formula	symmetry	system	experiment	method	remark	result
MoZrTi2S8	C2/m, #12	-	-	rVV10	-	net magnetization 0.15 μB/atom
AlGa3P2Sb2	Pm, #6	neutral Sb-site vacancy (next to 1 Al and 3 Ga), 32-atom cell, from the pure elements	-	PBEsol	doubtful	ΔEf 2.35 eV
Chevrel phase Mo6PuSe8	-	neutral Se-site vacancy (3-fold site), 30-atom cell	-	PBEsol	-	avg. 1NN radial relaxation around the defect (+ outward, − inward) -0.048 Å; maximum host-atom displacement 0.096 Å
NiRu3W4	Fmmm, #69	-	-	r²SCAN	-	DOS within ~0.4 eV of EF 0.692 states/eV per atom
AlDy	Pm-3m, #221	-	-	BEEF-vdW	-	DOS within ~0.2 eV of EF 4.539 states/eV per atom; average Fermi velocity 0.775 10⁵ m/s; spin polarization near EF -89.45 %; maximum spin magnetic moment on a single atom 4.538 μB
PdIrHfSc	F-43m, #216	neutral antisite Hf on the Pd sublattice, 32-atom cell, from the pure elements	-	HSE06	doubtful: it includes the strain energy of another functional's geometry	ΔEf 3.71 eV
SrGaAlS4	P4/nbm	(101) surface, 9.2 Å film	-	PBEsol	-	calculated energy band gap 2.44 eV
TiTe4	-	thin (110)-oriented layer, about 14 Å thick	-	LDA	-	DOS within ~0.2 eV of EF 0.280 states/eV per atom
Al5Ni4Ti	P4/mmm, #123	Zn atom occupying a Ni lattice site (site 2 of 2), 1 in 16	-	PET-OMat-S (machine-learned potential)	-	substitutional energy 1.41 eV
GSO (gadolinium oxyorthosilicate)	-	As atom occupying a Si lattice site, 1 in 4	-	r²SCAN	-	net μ_spin per cell 57 μB; maximum spin magnetic moment on a single atom 6.944 μB
AlCoMn2	F-43m, #216	Zn atom occupying an Al lattice site, 25% Zn	-	HSE06	doubtful: the moment doesn't fit the electron count, so bands are partly filled on this k-mesh	calculated E_LUMO − E_HOMO 0.000 eV; net μ_spin per cell 33.37 μB; maximum spin magnetic moment on a single atom 3.781 μB
NbRh2Al3	-	(110) film, about 8 Å thick (on the ordered crystal's own axes), with Ag for the outermost Al	-	AM05	-	calculated energy band gap 0.00 eV
Al3PtFeMn	I4/mmm, #139	-	-	PET-OMat-S (machine-learned potential)	-	E_f -0.51 eV/atom
BaAg2In2	P4/nmm	-	-	r²SCAN	-	DOS within ~0.2 eV of EF 0.629 states/eV per atom
Ti4HfTe10	P-3m1, #164	As atom occupying a Te lattice site (site 5 of 5), 1 in 30	-	r2SCAN+D3(BJ)	-	DOS within ~0.4 eV of EF 0.398 states/eV per atom
L12 MnNi3	Pm-3m	-	saturation moment per atom = 1.02 μB (Cu3Au type (L1_2))	vdW-DF	-	net magnetization 1.16 μB/atom
CuPtTe4	P2/m, #10	Ag atom occupying a Cu lattice site, 1 in 8	-	LDA	-	DOS within ~0.4 eV of EF 0.498 states/eV per atom
selenium (Se)	Pm-3m, #221	substitutional Br dopant, 1 in 32	-	PET-MAD-S 1.6 (machine-learned potential)	-	substitutional energy 0.01 eV
GeAsSe	C2/m, #12	nanosheet, 1 layer	-	HISS	-	electron affinity χ 3.84 eV
Nb3S4	P-3m1, #164	Sb atom occupying a Nb lattice site (site 1 of 2), 1 in 12	-	r²SCAN	-	DOS within ~0.4 eV of EF 0.343 states/eV per atom
SnZnRhIr	-	thin (110)-oriented layer, about 9 Å thick	-	HSE06	-	DOS within ~0.2 eV of EF 0.404 states/eV per atom
Pt2Se3Te	P3m1, #156	neutral Pt-site vacancy (site 2 of 4), 36-atom cell	-	r²SCAN	-	DOS within ~0.4 eV of EF 0.306 states/eV per atom
Y3AsS2	P-3m1	-	-	PET-OMAD-S (machine-learned potential)	without LO-TO splitting	ω_max(Γ) 282 1/cm
InPdMg3	C2/m, #12	(001) surface plane, 8.7 Å film	-	PBEsol	-	calculated energy band gap 0.00 eV
IrSrBN	P4/nmm, #129	(100) surface plane, 5.6 Å film	-	r2SCAN+SOC	-	DOS within ~0.2 eV of EF 0.379 states/eV per atom
Cu3Pt2Mo3	P-4m2, #115	neutral antisite Mo on the Cu sublattice (next to 4 Cu, 4 Mo and 4 Pt), 32-atom cell, from the pure elements	-	PBEsol	-	ΔEf -0.30 eV
TiTaNbCo9	Amm2	-	-	rMS-RPBEl	-	DOS within ~0.4 eV of EF 0.807 states/eV per atom
WPt2Ge3	Pmc21	neutral Ge interstitial, 24-atom cell, from the pure elements	-	HSE06	doubtful: it includes the strain energy of another functional's geometry	ΔEf 5.03 eV
MgCu2Zn4	I4/mmm	(101) surface, 7.7 Å film	-	PBEsol+D3(BJ)	doubtful: it includes the strain energy of another functional's geometry	specific surface energy 1.92 J/m^2
Li2NiCuO4	P2/m	Co substituting for Ni, 1 in 4	-	BLYP	doubtful: it includes the strain energy of another functional's geometry	substitutional energy -0.55 eV
PtTiSO3	Cm, #8	-	-	r²SCAN	-	mean separation ⟨d⟩ between oxygen and its 3 closest neighbors 2.030 Å; mean separation ⟨d⟩ between sulfur and its 3 closest neighbors 2.350 Å
Al3InPd4La2	C222, #21	neutral antisite Pd on the Al sublattice (4-fold site), 30-atom cell	-	PBEsol	-	DOS within ~0.4 eV of EF 0.665 states/eV per atom